DFT results

Compound & Symmetry & Case & Theory & Remark & Result \\
\hline
α-cristobalite SiO₂(101) with a surface NH₂ density of 4.9 nm⁻² & - & band of the N-H stretch of NH2 bonded to Hf and Si (the lower in wavenumber of 2 such; one mode per cell) at the reacting site after the step N-H* + HfCl4 → N-HfCl3* + HCl, supercell cross-section 1.6 nm² & PBEsol & such values missed their lab check in r2SCAN+rVV10; one of several forms of this termination; the product may have lower forms & harmonic frequency ω 3263 cm⁻¹ \\
clean Si(001)-2×1 & - & band of the bend of SiH bonded to two Cl and Si (the lower in wavenumber of 2 such; one mode per cell) at the reacting site after the step SiH2Cl2(g) → SiHCl2* + H* (at the two atoms of one dimer (bare Si and bare Si)), 2.4 nm² cell & PBEsol & the product may have lower forms & harmonic frequency ω 705 cm⁻¹ \\
wurtzite ZnO & P63mc & C on O's site, charge -1, Cs symmetry, local vibrational mode: the 2nd highest of 3, mainly a stretch of Zn-C & HSE06 at r2SCAN's lattice & its lab check passed, but had no case like this; may lie within the host's longitudinal optical band & harmonic frequency ω 608 cm⁻¹ \\
AlN & - & complex formed by the hydrogen interstitial and the nitrogen self-interstitial (Hᵢ–Nᵢ), charge 0, C1 symmetry, local vibrational mode: the highest of 4, mainly a stretch of N-H & r2SCAN & - & harmonic frequency ω 3291 cm⁻¹; harmonic vibrational frequency of the deuterated defect (H → D) 2401 cm⁻¹; harmonic LVM frequency (defect nitrogen as ¹⁵N instead of ¹⁴N) 3285 cm⁻¹ \\
hydroxylated α-Al₂O₃(0001) with a bridging OH density of 15.3 nm⁻² & - & band of the umbrella of CH3 bonded to O (3 modes per cell) at the reacting site after the step O-H* + Hf(OMe)4 → O-Hf(OMe)3* + MeOH, supercell cross-section 1.4 nm² & r2SCAN+rVV10 & such values missed their lab check in r2SCAN+rVV10; the product may have lower forms & intensity-weighted mean harmonic frequency 1458 cm⁻¹; vibrational wavenumber in the harmonic approximation with hydrogen exchanged for deuterium 1072 cm⁻¹ \\
hydroxylated tetragonal SrTiO3(001), SrO-ended, with 3.3 OH that bridge two Sr and 3.3 lattice OH per nm² & - & band of the bend of OH bonded to two Sr and Ti (the lower in wavenumber of 2 such; 4 modes per cell), supercell cross-section 1.2 nm² & rev-vdW-DF2 & such values missed their lab check in r2SCAN+rVV10; the real surface's full reconstruction is left out & intensity-weighted mean harmonic frequency 1055 cm⁻¹ \\
4H-SiC(0001) surface with each topmost Si atom terminated by one OH group & - & band of the O-H stretch of hydrogen-bonded OH bonded to Si (3 modes per cell) at the reacting site before the step O-H* + SiMe3(NMe2) → O-SiMe3* + HNMe2, supercell cross-section 1.0 nm² & r2SCAN+rVV10 & an idealized termination & intensity-weighted mean harmonic frequency 3648 cm⁻¹; vibrational wavenumber in the harmonic approximation with hydrogen exchanged for deuterium 2655 cm⁻¹ \\
hydroxylated m-HfO₂(-111) (2.3 terminal OH and 2.3 μ-OH per nm²) & - & band of the S-C stretch of CH2 bonded to C and S (mixed with the rock of CH3 bonded to C; skeletal bend at Hf bonded to six O and S; one mode per cell) at the reacting site after the step OH* + EtSH → SEt* + H2O, supercell cross-section 1.3 nm² & r2SCAN+rVV10 & such values missed their lab check in r2SCAN+rVV10; the product may have lower forms & harmonic frequency ω 664 cm⁻¹; vibrational wavenumber in the harmonic approximation with hydrogen exchanged for deuterium 616 cm⁻¹ \\
Ge(100)-(2×1)-H phase with all dimers doubly occupied as H–Ge–Ge–H & - & band of the symmetric Mo-O stretch of O bonded to Mo (one mode per cell) at the reacting site after the step Ge-H* + MoO2Cl2 → Ge-MoO2Cl* + HCl, supercell cross-section 1.3 nm² & PBEsol & the product may have lower forms & harmonic frequency ω 996 cm⁻¹ \\
BN & F-43m & interstitial N, charge -1, D2d symmetry, local vibrational mode: the highest of 2, mainly a stretch of N-N & HSE06 at r2SCAN's lattice & - & harmonic frequency ω 1701 cm⁻¹ \\
orthorhombic Si₂N₂O & Cmc2₁, No. 36 & complex formed by boron on the silicon site and the hydrogen interstitial (B_Si–Hᵢ), charge 0, C1 symmetry, local vibrational mode: the 2nd highest of 2, in a phonon gap & RPBE at r2SCAN's lattice & its lab check passed, but had no case like this & harmonic frequency ω 840 cm⁻¹ \\
gaseous Re(NH2) & - & name: amidorhenium & ωB97X-D3(BJ) & - & harmonic frequency 1 of 6 (lowest to highest) 393 cm⁻¹; harmonic frequency 2 of 6 (lowest to highest) 686 cm⁻¹; harmonic frequency 3 of 6 (lowest to highest) 706 cm⁻¹; harmonic frequency 4 of 6 (lowest to highest) 1534 cm⁻¹; harmonic frequency 5 of 6 (lowest to highest) 3535 cm⁻¹; harmonic frequency 6 of 6 (lowest to highest) 3635 cm⁻¹ \\
hydroxylated hexagonal La₂O₃(0001) with 10.0 × 10¹⁴ OH per cm² & - & band of the O-H stretch of OH bonded to three La (8 modes per cell), supercell cross-section 1.2 nm² & rev-vdW-DF2 & such values missed their lab check in r2SCAN+rVV10; one of several forms of this termination & intensity-weighted mean harmonic frequency 3656 cm⁻¹ \\
wurtzite GaN & P63mc & Fe on Ga's site next to interstitial N, charge -1, Cs symmetry, local vibrational mode: the 2nd highest of 3 & r2SCAN & may lie within the host's longitudinal optical band & harmonic frequency ω 770 cm⁻¹; harmonic LVM frequency (defect nitrogen as ¹⁵N instead of ¹⁴N) 763 cm⁻¹ \\
β-phase Si₃N₄ (0001) surface with areal densities of 6.0 NH₂/nm² and 6.0 NH/nm² & - & gain peak (mostly the N-H stretch of hydrogen-bonded NH bonded to two Si; the lower in wavenumber of 2 such) in the infrared difference spectrum (after less before, reacting groups only, field normal to the surface, 20 cm-1 line width) of the step N-H* + SiMe2(NMe2)2 → N-SiMe2(NMe2)* + HNMe2, supercell cross-section 1.5 nm² & r2SCAN+rVV10 & such values missed their lab check in r2SCAN+rVV10; the product may have lower forms & harmonic frequency ω 3320 cm⁻¹ \\
monoclinic HfZrO₄ & Pc, No. 7 & complex formed by strontium on the hafnium site and the hydrogen interstitial (Sr_Hf–Hᵢ), polar orthorhombic phase, Hf and Zr in alternate (001) planes, charge -1, C1 symmetry, local vibrational mode: the highest of 2, mainly a stretch of O-H & r2SCAN & - & harmonic frequency ω 3613 cm⁻¹; harmonic vibrational frequency of the deuterated defect (H → D) 2626 cm⁻¹; harmonic wavenumber after ¹⁶O → ¹⁸O isotopic substitution of one oxygen atom 0.97 Å from the defect's hydrogen 3602 cm⁻¹ \\
gaseous NClBr2⁺ & - & doublet, cation of: dibromochloroamine & ωB97X-D3(BJ) & - & harmonic frequency 1 of 6 (lowest to highest) 185 cm⁻¹; harmonic frequency 2 of 6 (lowest to highest) 186 cm⁻¹; harmonic frequency 3 of 6 (lowest to highest) 226 cm⁻¹; harmonic frequency 4 of 6 (lowest to highest) 385 cm⁻¹; harmonic frequency 5 of 6 (lowest to highest) 820 cm⁻¹; harmonic frequency 6 of 6 (lowest to highest) 893 cm⁻¹ \\
rutile (TiO₂) & - & hydrogen interstitial (Hᵢ), charge +1, Cs symmetry, local vibrational mode: the highest of 2, mainly a stretch of O-H & PBEsol at r2SCAN's lattice & the perfect host has unstable modes in r2SCAN & harmonic frequency ω 3327 cm⁻¹ \\